Calculated properties

r2SCAN run on Sr6Zn2N (space group P21/c), (001) face, terminated by 2 Sr, with N beneath and, on the other side, Sr-terminated, with 2 Zn beneath finished: mean surface energy = 0.51 J/m², mean tensile surface stress averaged over directions = 0.3 N/m
r2SCAN run on Sr3In11 (space group Immm), (011) face, In-terminated, with In and Sr beneath and, on the other side, In-terminated, with Sr beneath finished: mean surface energy = 0.55 J/m², mean tensile surface stress averaged over directions = 1.0 N/m
r2SCAN run on La4Pd3Ga (space group Pmm2), (010) face, La2Pd2-terminated, with La2PdGa beneath and, on the other side, La2PdGa-terminated, with La2Pd2 beneath finished: mean surface energy = 0.97 J/m², mean tensile surface stress averaged over directions = 1.0 N/m
r2SCAN run on ZnGa4As4S (space group R3m), (01-120) surface, ending in ZnGa4As4S over ZnGa4As4S finished: mean surface energy = 0.67 J/m², mean tensile surface stress averaged over directions = 0.6 N/m